First-principles data

According to r2SCAN+rVV10, Sc4Co [I4/m] has a mean density of states in a window of roughly ±0.2 eV centred on EF of 1.093 states/eV per atom.
At the r²SCAN level, La2AgGa3 [P3m1] shows a mean density of states in a window of roughly ±0.2 eV centred on EF of 0.260 states/eV per atom, a polarization-averaged intraband plasma energy of 1.518 eV, a basal-plane Drude plasma energy ħω_p of 1.643 eV, a mean ρ0 × λ over crystal directions of 83.38 10⁻¹⁶ Ω m² and a resistivity–mean free path product in the basal plane of 72.76 10⁻¹⁶ Ω m².
At the SCAN level, ZrIr2SSe5 [Cm] (at 4.5 GPa) shows a mean density of states in a window of roughly ±0.2 eV centred on EF of 0.452 states/eV per atom.
At the AM05 level, ordered Zn0.25Cd0.75O [Pmmm] shows a mean density of states in a window of roughly ±0.2 eV centred on EF of 0.117 states/eV per atom.
At the HSE06 level, NbAu [P21/m] shows a mean density of states in a window of roughly ±0.2 eV centred on EF of 0.622 states/eV per atom and an avg. Fermi velocity vF of 5.224 10⁵ m/s.
According to LDA, SiP [P63mc] has a mean density of states in a window of roughly ±0.2 eV centred on EF of 0.293 states/eV per atom and an avg. Fermi velocity vF of 7.680 10⁵ m/s.
According to rMS-RPBEl, Ti2Mo2Ru [I4/mmm] has a mean density of states in a window of roughly ±0.2 eV centred on EF of 0.486 states/eV per atom.
At the TM level, ScIr3 [Pm-3m] (in the unit cell of VIr3) shows a mean density of states in a window of roughly ±0.2 eV centred on EF of 0.933 states/eV per atom and an avg. Fermi velocity vF of 4.364 10⁵ m/s.
According to LDA, PdNiCuSi [I-4m2] (in the unit cell of PdNiCuGa) has a mean density of states in a window of roughly ±0.2 eV centred on EF of 0.498 states/eV per atom, an avg. Fermi velocity vF of 5.578 10⁵ m/s and a maximum local spin moment of 0.000 μ_B.
At the BLYP level, CdSnZn2Te4 [C2/m] (biaxially strained by +3% in the (010) plane) shows a mean density of states in a window of roughly ±0.2 eV centred on EF of 0.179 states/eV per atom.
At the r²SCAN level, LiRh [P-6m2] shows a mean density of states in a window of roughly ±0.2 eV centred on EF of 0.811 states/eV per atom, a polarization-averaged intraband plasma energy of 7.277 eV, a basal-plane Drude plasma energy ħω_p of 8.901 eV, a mean ρ0 × λ over crystal directions of 7.338 10⁻¹⁶ Ω m² and a resistivity–mean free path product in the basal plane of 4.907 10⁻¹⁶ Ω m².
At the TPSS level, ZrNiCu4 [F-43m] shows a mean density of states in a window of roughly ±0.2 eV centred on EF of 0.413 states/eV per atom.
At the rMS-RPBEl level, RuCu3Ni2 [P3m1] shows a mean density of states in a window of roughly ±0.2 eV centred on EF of 0.911 states/eV per atom, a spin polarization near the Fermi level of -31.90 % and a maximum local spin moment of 0.715 μ_B.
At the optB88-vdW level, Co2Ni4In2BC [I4/mmm] shows a mean density of states in a window of roughly ±0.2 eV centred on EF of 0.696 states/eV per atom, a spin polarization near the Fermi level of -4.49 % and a maximum local spin moment of 0.441 μ_B.
At the LDA level, In3Al2NAs4 [R3m] (in the unit cell of In3Al2NP4) shows a mean density of states in a window of roughly ±0.2 eV centred on EF of 0.067 states/eV per atom.
According to HSE06, CaFeCoP2 [I-4m2] (in the unit cell of BaFeCoP2) has a mean density of states in a window of roughly ±0.2 eV centred on EF of 0.286 states/eV per atom.
At the r²SCAN level, Ni2GaSb [P-6m2] (in the unit cell of Ni2SnSb) shows a mean density of states in a window of roughly ±0.2 eV centred on EF of 0.558 states/eV per atom, an avg. Fermi velocity vF of 6.254 10⁵ m/s, a polarization-averaged intraband plasma energy of 6.332 eV, a basal-plane Drude plasma energy ħω_p of 7.072 eV, a Drude ħω_p (c-axis component) of 4.501 eV and a mean ρ0 × λ over crystal directions of 9.041 10⁻¹⁶ Ω m².
At the HSE06 level, IrCoSi2 [Pmn21] shows a mean density of states in a window of roughly ±0.2 eV centred on EF of 0.106 states/eV per atom.
At the MVS level, RuO2 [P42/mnm] (+3.6% shear strain between [110] and [001]) shows a mean density of states in a window of roughly ±0.2 eV centred on EF of 0.552 states/eV per atom.
At the OFR2 level, Ta2WSiC4 [P3m1] (+1.6% biaxial strain in the (0001) plane) shows a mean density of states in a window of roughly ±0.2 eV centred on EF of 0.513 states/eV per atom, an elastic strain energy of 5.932 meV atom⁻¹ and an average in-plane stress (tensile positive) of 4.567 GPa.
According to r2SCAN+SOC, ZrPd2Zn [I4/mmm] has a mean density of states in a window of roughly ±0.2 eV centred on EF of 0.669 states/eV per atom and an avg. Fermi velocity vF of 1.735 10⁵ m/s.
According to LAK, ordered TiIn0.5Ga0.5 [P4/mmm] (in the unit cell of Ti2InAl) has a mean density of states in a window of roughly ±0.2 eV centred on EF of 0.641 states/eV per atom and an avg. Fermi velocity vF of 3.765 10⁵ m/s.
According to LAK, Ru7Ir [Cmm2] has a mean density of states in a window of roughly ±0.2 eV centred on EF of 0.750 states/eV per atom.
According to PBEsol, NbVW [P-3m1] (+5.4% shear strain between [0001] and [1-100]) has a mean density of states in a window of roughly ±0.2 eV centred on EF of 1.043 states/eV per atom, an elastic strain energy of 8.886 meV atom⁻¹ and a stress in shear of 3.869 GPa.